{"formula": "B-type Dy2O3", "xc": "r²SCAN+rVV10", "remark": "4f moments left out", "magnetic moment per atom [μ_B/atom]": 0.00}
{"formula": "Ba3Nd2F12", "sg": "#174", "xc": "DFT-LDA", "K_0 [GPa]": 72}